{"formula": "Co₁₉IrY₄", "sg": "P-6m2", "xc": "r²SCAN", "density [g/cm³]": 8.22, "energy above competing phases [meV/atom]": 57, "cohesive energy [eV/atom]": 4.82, "states at Fermi level [per eV per atom]": 0.88}
{"formula": "Fe₂NbSb", "sg": "P3m1", "xc": "r²SCAN+rVV10", "density [g/cm³]": 8.68, "energy above competing phases [meV/atom]": 70, "cohesive energy [eV/atom]": 4.99, "states at Fermi level [per eV per atom]": 0.27}
{"formula": "CrMo₄N₃TiZr₂", "sg": "P4/mmm", "xc": "r²SCAN", "density [g/cm³]": 8.15, "energy above competing phases [meV/atom]": 91, "cohesive energy [eV/atom]": 6.10, "states at Fermi level [per eV per atom]": 0.28}
{"formula": "Fe₂NiO₄", "sg": "I2₁2₁2₁", "xc": "r²SCAN+U", "density [g/cm³]": 5.29, "measured": "Fe2NiO4 (spinel, Fd-3m): density = 5.38 g/cm³ (298 K)"}
{"formula": "TiGe", "sg": "Pnma", "case": "no spin", "xc": "r²SCAN", "density [g/cm³]": 6.28, "cohesive energy [eV/atom]": 4.91, "states at Fermi level [per eV per atom]": 0.217, "measured": "TiGe (orthorhombic, Pmm2): density = 5.86 g/cm³"}
{"formula": "KLaMoO₆Ta", "sg": "P1", "xc": "r²SCAN", "density [g/cm³]": 7.05, "energy above competing phases [meV/atom]": 68, "cohesive energy [eV/atom]": 6.39}
{"formula": "MoN₃Y₂", "sg": "Pnma", "xc": "r²SCAN", "density [g/cm³]": 6.81, "energy above competing phases [meV/atom]": 101, "cohesive energy [eV/atom]": 6.13, "states at Fermi level [per eV per atom]": 0.13}
{"formula": "InNbO₃", "sg": "P2₁/c", "xc": "r²SCAN", "density [g/cm³]": 5.84, "energy above competing phases [meV/atom]": 22, "cohesive energy [eV/atom]": 5.80}